r²SCAN gives Ac2ZnHfO6 (space group I4/m) a computed E_gap of 3.83 eV.

HSE predicts that monoclinic Au₅SeS₂ (space group C2/m) has a computed E_gap of 1.67 eV.

HSE gives Sr2Ge3O8 (space group R-3m) a computed E_gap of 4.18 eV.

GGA-PBEsol predicts that RaBa3Nb2O9 (space group P3) has a computed E_gap of 3.16 eV.